PBEsol predicts that antimony incorporated on the gallium sublattice (SbGa) in hexagonal gallium mononitride (1 of 18 replaced) has a calculated gap between the highest occupied and lowest unoccupied levels of 0.564 eV. HISS predicts that tellurium incorporated on the chlorine sublattice (TeCl) in Cl1 Lu1 O4 W1 (P-1) (1 of 4 replaced) has a calculated gap between the highest occupied and lowest unoccupied levels of 2.157 eV, a M_tot per cell of 1 μ_B and a maximum site-projected spin moment of 0.629 μ_B. PBEsol gives antimony incorporated on the indium sublattice (SbIn) in InS (indium(II) sulfide) (Pnnm) (1 of 16 replaced) (remark: doubtful: it relaxed to a cell whose proportions differ from the given one's by over 8%) a calculated gap between the highest occupied and lowest unoccupied levels of 0.000 eV. optB88-vdW predicts that Hf2 S1 Se5 Sn1 (Cm) has a calculated gap between the highest occupied and lowest unoccupied levels of 0.047 eV. HSE06 gives a neutral arsenic-site vacancy (VAs) in As1 Ga3 P2 (P63mc) (36 atoms/cell) a calculated gap between the highest occupied and lowest unoccupied levels of 0.000 eV and a maximum site-projected spin moment of 0.130 μ_B. PBEsol gives N substituting for O in KRhO2 (R-3m) (12.5% N) a calculated gap between the highest occupied and lowest unoccupied levels of 0.112 eV. mBJ predicts that Cu1 F4 Sr1 (I4/mcm) has a calculated gap between the highest occupied and lowest unoccupied levels of 3.890 eV. LDA gives mercury incorporated on the cadmium sublattice (HgCd) in Ag2 Cd1 Se3 Si1 Te1 (Cm) (1 of 4 replaced) a calculated gap between the highest occupied and lowest unoccupied levels of 0.000 eV. HSE06+D3(BJ) predicts that indium incorporated on the molybdenum sublattice (InMo) (site 4 of 4) in ordered MoS1.75Te0.25 (P3m1) (1 of 12 replaced) (remark: doubtful: the moment doesn't fit the electron count, so bands are partly filled on this k-mesh) has a calculated gap between the highest occupied and lowest unoccupied levels of 0.000 eV, a M_tot per cell of 2 μ_B and a maximum site-projected spin moment of 0.402 μ_B. LDA predicts that ruthenium incorporated on the iron sublattice (RuFe) (site 2 of 3) in Fe3 Li4 Nb1 O12 (P2) (1 of 6 replaced) (remark: not the ground state; doubtful) has a calculated gap between the highest occupied and lowest unoccupied levels of 0.000 eV. PBEsol+D3(BJ) gives silver incorporated on the antimony sublattice (AgSb) in tetradymite-type Sb2SeTe2 (1 of 14 replaced) a calculated gap between the highest occupied and lowest unoccupied levels of 0.000 eV. HSE06 gives a neutral sulfur-site vacancy (VS) (site 3 of 5) in Cd4 S5 Te2 Zn3 (R3m) (42 atoms/cell) a calculated gap between the highest occupied and lowest unoccupied levels of 0.133 eV. PBEsol gives germanium incorporated on the nitrogen sublattice (GeN) (6-fold site) in Ba1 Hf1 N2 (P4/nmm) (1 of 16 replaced) (remark: doubtful: the moment doesn't fit the electron count, so bands are partly filled on this k-mesh) a calculated gap between the highest occupied and lowest unoccupied levels of 0.000 eV. DD-r²SCANH predicts that a neutral native barium interstitial (Ba_i) in Ba2 Na2 O2 S4 U1 (P-1) (44 atoms/cell) has a calculated gap between the highest occupied and lowest unoccupied levels of 2.245 eV, a M_tot per cell of 2 μ_B and a maximum site-projected spin moment of 1.115 μ_B. HSE06 gives a neutral phosphorus-site vacancy (VP) (site 2 of 2) in Al6 As1 P2 Sb3 (P3m1) (48 atoms/cell) a calculated gap between the highest occupied and lowest unoccupied levels of 0.000 eV. PBEsol predicts that Cd3ZnS2Se2 (Amm2) has a calculated gap between the highest occupied and lowest unoccupied levels of 0.000 eV. DD-r²SCANH gives a neutral As-on-Al antisite (next to 2 As and 2 Sb) in In4Al4As3Sb5 (Fmm2) (32-atom cell) a calculated gap between the highest occupied and lowest unoccupied levels of 0.174 eV. PBEsol predicts that germanium incorporated on the gallium sublattice (GeGa) in Ga1 H1 Si1 Sr1 (P3m1) (1 of 9 replaced) has a calculated gap between the highest occupied and lowest unoccupied levels of 0.000 eV. HSE06 predicts that a substitutional bismuth atom (BiSi) in Si (elemental silicon) (Ia-3) (3.12% Bi-doped) has a calculated gap between the highest occupied and lowest unoccupied levels of 0.000 eV. r²SCAN+D4 predicts that a neutral antimony-site vacancy (VSb) (site 2 of 2) in ordered InP0.5Sb0.5 (Ima2) (32 atoms/cell) has a calculated gap between the highest occupied and lowest unoccupied levels of 0.000 eV. HSE06 gives antimony incorporated on the tin sublattice (SbSn) (4-fold site) in Ru3 Sn7 (Im-3m) (1 of 28 replaced) a calculated gap between the highest occupied and lowest unoccupied levels of 0.000 eV. RS-DDH predicts that a neutral Li interstitial in Cs3H2F (P-3m1) (24-atom cell) has a calculated gap between the highest occupied and lowest unoccupied levels of 0.000 eV. r2SCAN predicts that nitrogen incorporated on the oxygen sublattice (NO) in Ba1 C1 F2 Mn1 O3 (P63/m) (1 of 18 replaced) has a calculated gap between the highest occupied and lowest unoccupied levels of 0.604 eV. r2SCAN predicts that antimony incorporated on the sulfur sublattice (SbS) (next to 1 Cr, 2 Ga and 1 Mg) in Cr1 Ga1 Mg1 S4 (Imma) (1 of 16 replaced) (remark: doubtful: the moment doesn't fit the electron count, so bands are partly filled on this k-mesh) has a calculated gap between the highest occupied and lowest unoccupied levels of 0.000 eV. HSE06+D3(BJ) gives phosphorus incorporated on the oxygen sublattice (PO) in H4CdCN2OCl2 (P-1) (1 of 4 replaced) a calculated gap between the highest occupied and lowest unoccupied levels of 2.206 eV, a M_tot per cell of 1 μ_B and a maximum site-projected spin moment of 0.372 μ_B. HSE06 gives hydrogen incorporated on the germanium sublattice (HGe) (site 3 of 3) in Ge3 Si8 Sn3 (R3m) (1 of 9 replaced) a calculated gap between the highest occupied and lowest unoccupied levels of 0.000 eV. PBEsol+SOC predicts that cobalt incorporated on the titanium sublattice (CoTi) in half-Heusler TiPtGe (F-43m) (1 of 8 replaced) (remark: doubtful: the moment doesn't fit the electron count, so bands are partly filled on this k-mesh) has a calculated gap between the highest occupied and lowest unoccupied levels of 0.000 eV. HISS gives Se substituting for Cl in Cs2NaBiCl6 (Fm-3m) (1 in 18) (remark: doubtful: the cell's symmetry or starting geometry may have kept it from a lower structure) a calculated gap between the highest occupied and lowest unoccupied levels of 0.000 eV. evGW@r²SCAN predicts that zinc incorporated on the copper sublattice (ZnCu) (site 2 of 3) in Ag3 Cu3 P2 S8 (P1) (1 of 6 replaced) has a calculated gap between the highest occupied and lowest unoccupied levels of 0.860 eV. r2SCAN predicts that a neutral aluminum-site vacancy (VAl) (next to 1 As and 3 Sb) in Al3 As5 In3 Sb1 (P3m1) (36 atoms/cell) has a calculated gap between the highest occupied and lowest unoccupied levels of 0.000 eV. GAM gives molybdenum incorporated on the tin sublattice (MoSn) in rock-salt tin monotelluride (Fm-3m) (1 of 16 replaced) a calculated gap between the highest occupied and lowest unoccupied levels of 0.000 eV. r2SCAN predicts that neutral antisite gallium on the phosphorus sublattice (GaP) (site 1 of 6) in Ga1 In5 P6 (P3m1) (36 atoms/cell) has a calculated gap between the highest occupied and lowest unoccupied levels of 0.000 eV.